Simulation summary

Within r2SCAN meta-GGA, O_i near the SiO2/Al0.25Ga0.75N interface, both polar faces of Al0.25Ga0.75N (0.5 Å into the amorphous SiO2 from interface 2, the N face, (000-1), of Al0.25Ga0.75N against SiO2, bonded to 2 Si at charge 0, bonded to 1 Ga + 1 Si at charge -2, Fermi level at the VBM of Al0.25Ga0.75N, against O2 molecules) (remark: one site in one model; the defect moves or rebonds away from this site; not checked against measurements) is found to have a formation energy of the 0 charge state of -0.63 eV.
The P_{Si}-H_{i} associate in zircon-type ZrSiO4 (charge 0, atom: P with 1 H at 1.39 Å and 4 O at 1.61 to 1.67 Å, part of the defect) was studied in HSE06 ΔSCF on r²SCAN geometries (remark: such values missed their lab check, which had only other elements), where its P 2p XPS chemical shift vs. P on the Si site (q = +1) equals -1.39 eV.
Within r2SCAN meta-GGA, an O atom (bonded to 3 Ga; 3.89 Å from the defect) at an O vacancy (charge +2; the missing O was bonded to 3 Ga; nearest metals Ga at 2.0 Å, Ga at 2.2 Å, Ga at 2.2 Å, Ga at 3.1 Å and Ga at 3.6 Å) in amorphous Ga-Zn-O with Ga:Zn = 5:1 (remark: not checked against measurements; a learned potential made the glass; without the cell's charged background, about 0.2 eV higher per unit of positive charge; with the core hole its sign may differ) is found to have an initial-state O 1s core-level binding energy shift relative to the O average in the defect-free film of 0.23 eV and an initial-state O 1s core-level binding energy shift relative to the same atom in the defect-free structure of 0.20 eV.
Within ωB97M-V without VV10//ωB97X-D3(BJ), gaseous Hf(vinyl)(NMe2)3 (name: tris(dimethylamido)(vinyl)hafnium) (remark: not checked against measurements) is found to have a mean static electronic polarizability volume α′ of 25.8 Å³.
Cd on Si's site in Si2CN4 (Aea2) was studied in HSE06 hybrid DFT (remark: a further charge may be stable), where its highest thermodynamically stable charge state equals 2 e.
Zn_4 on OH-covered monoclinic HfO2(-111) (terminal OH: 2.3 nm⁻², bridging OH: 2.3 nm⁻²) (best structure from the search, no reaction with the substrate) was studied in HSE06+D3(BJ)//r²SCAN+rVV10 (remark: the same calculation in r2SCAN+rVV10 missed its lab check), where its binding energy per atom relative to isolated adatoms (positive = bound) equals 0.14 eV, its E_bind per atom, free-atom reference (positive = stable) equals 0.56 eV and its energy cost of dividing into two surface-bound clusters with 2 and 2 atoms equals 0.50 eV.
In 4-atom cluster supported on TiN(111) with a complete F layer occupying the next layer of N sites (best structure from the search, no reaction with the substrate) was studied in r²SCAN+rVV10 (remark: this method missed its lab check; a larger cell may hold a lower, longer shape; an idealized termination), where its E_(N−1) + E_1 − E_N (adsorbed clusters and isolated adatom) equals 1.30 eV.
Within RPBE, a V_O defect in the vicinity of the polar-face 4H-SiC/nitrided SiO2 interface (0.6 Å into the amorphous SiO2 from interface 2, the C face, (000-1), of 4H-SiC against nitrided SiO2, total charge 0, reaction: Si-C + H2O → Si-OH + H-C) (remark: one path at one site in one model; an end point may not be fully relaxed; may include a change elsewhere in the stack; not checked against measurements) is found to have a reverse reaction barrier of 1.87 eV.
Within r²SCAN ΔSCF on r²SCAN+rVV10 geometries, an F atom (bonded to Ta of the surface) of reacted CF (split into C (on N and Ta) and F (on Ta)) on distorted form of the adsorbate-free c-TaN(100) surface (adsorbed at a surface density of 0.65 × 10¹⁴ per cm²) (remark: not checked against measurements; the thin slab distorts; the surface is metastable, as it has a lower form; the slab is probably too thin, so it may be 0.4 eV off; other products may be lower) is found to have a F 1s BE shift (after adding the work function of the surface without adsorbates, reference: F attached to H in HF vapor) of -6.73 eV, a F 1s BE shift, initial-state part (adsorbate-free surface WF added, reference: F bonded to H in gas-phase HF) of -1.77 eV and a F 1s BE shift due to final-state effects, referenced to F bound to H in HF vapor (WF of the adsorbate-free surface added to the BE) of -4.96 eV.
the reaction Si2Cl6* → 2 SiCl3* on Si-terminated C54-TiSi2(111) precovered with 8.8 Si per nm² (1.36 nm² surface supercell) was studied in harmonic transition-state theory on r²SCAN+rVV10//rev-vdW-DF2 (remark: the same calculation in rev-vdW-DF2 missed its lab check on clean surfaces' barriers; DFT didn't follow the whole path), where its log10(k_f/s⁻¹) at 200 °C equals -0.3, its log10(k_f/s⁻¹) at 300 °C equals 2.0, its log10(k_f/s⁻¹) at 400 °C equals 3.7, its common logarithm of the rate constant of the back reaction in s⁻¹ per site, at 300 °C and unit coverages equals -8.4 and its log10 of the fraction of gas-phase collisions with the surface that lead to reaction at 300 °C equals -10.7.
Within dielectric-dependent r²SCAN hybrid on r²SCAN geometries, Se on P's site at the P core of the 90° Shockley partial in InP (F-43m) (Burgers vector 1/6⟨112⟩, line along ⟨110⟩, glide plane (111), core structure: glide set, with the double-period reconstruction, one defect per 16.7 Å of line) (remark: the same calculation in r2SCAN missed its lab check in Si; only the best place tried, as it's hardly bound or is repelled; includes the potential of a charged line, which depends on the cell) is found to have a defect–dislocation binding energy for q = +1, positive for attraction of -0.15 eV.
Within r²SCAN+rVV10//rev-vdW-DF2, the reaction Ta(CH3)3Cl2* → Ta(CH2)(CH3)2Cl2* + H* on Al-terminated Al3Ta(110) precovered with 17.2 H per nm² (1.4 nm² cell) (remark: the same calculation in rev-vdW-DF2 missed its lab check on clean surfaces' barriers; the surface itself rearranges; the layer rearranges into a higher form than its reference, and a lower one may exist; the search may have missed a lower arrangement of the layer; may include a further rebuilding of the surface; a lower path may have been missed) is found to have an E_TS − E_IS, with the adsorbed reactant as initial state of 1.72 eV and an E_TS relative to the gas-phase reactant of 0.81 eV.